[r2SCAN on r2SCAN+rVV10 geometries] amorphous InGaZnO4 surface with OH at an areal density of 6.9 nm⁻², surface Ga atom (bonded to 3 O, and to N of the adsorbate; 1.2 Å below the adsorbate-free surface's top heavy atom) beside the adsorbed product of the step O-Ti(NMe2)3* + H2O → O-Ti(NMe2)2(OH)* + HNMe2 (earlier: Ti(NMe2)4 binds at O-H and loses NMe2 as HNMe2), at a coverage of 0.86/nm² (remark: one small patch, and a learned potential made the glass; the surface is metastable, as it has a lower form; the product may have lower forms): ground-state q_Bader(Ga) = 1.83 e, final-state Bader charge of Ga, including the core-hole charge = 2.20 e
[r2SCAN on r2SCAN+rVV10 geometries] bare GaN(10-10), surface Ga atom (bonded to 3 N, and to O of the adsorbate; 0.1 Å above the adsorbate-free surface's top heavy atom) beside reacted iPrOH (split into C3H7O (on Ga) and H (on N)), coverage 1.01 per nm² (remark: other products may be lower): ground-state q_Bader(Ga) = 1.72 e, final-state Bader charge of Ga, including the core-hole charge = 2.05 e